DFT-PBE run on BaGa2Se4 (P4/nbm) finished: density = 4.69 g cm⁻³, energy above the lowest-energy combination of other phases = -45 meV atom⁻¹, E_coh = 3.62 eV atom⁻¹; vs experiment: BaGa2Se4 (SrAl2Se4 type, Cccm): density 4.78 g/cm³ (directly measured density)
DFT-r2SCAN run on Au1 In1 Y1 (P-62m) finished: rigidity modulus = 45 GPa, tensile modulus = 116 GPa